formula & space group & functional & result \\
\hline
As1 In1 O3 & R3m & PBE0 & heat of formation -1.40 eV/atom \\
Al5 Ba1 Pd2 & P4mm & r2SCAN & computed bandgap energy 0.00 eV \\
HfTi3 & P63/mmc & r2SCAN & heat of formation 0.03 eV/atom \\
O2 Pd1 Rb2 & Immm & r2SCAN & computed minimum direct band gap 1.75 eV \\
In1 Lu1 O3 & Ibca & r2SCANh & atomic volume 13.5 A^3/atom \\
calcium metavanadate & Pbcn & r2SCAN & maximum directional lattice thermal conductivity at 300 K from the Boltzmann transport equation with r2SCAN 5.27 W m-1 K-1 \\
MgFe2PdO6 & R3 & r2SCAN & volumetric mass density 5.48 g/cm3; energy above the convex hull of competing phases 51 meV/atom; cohesive energy 4.77 eV/atom \\
lead bismuth niobate & I4/mmm & r2SCAN+rVV10 & heat of formation -2.19 eV/atom \\